When ZrTi₃C₂ in Pm is calculated with r2SCAN, the volume is 14.2 Å³/atom.